First-principles data

Task: estimate the RS-DDH result for ordered Ga0.2Al0.8N [I-4] (at 10 GPa).
Answer: calculated energy gap 5.09 eV

Q: What does PBEsol+DMFT give for SrCaNi2Zn [Imm2]?
A: The calculated energy gap is 0.00 eV.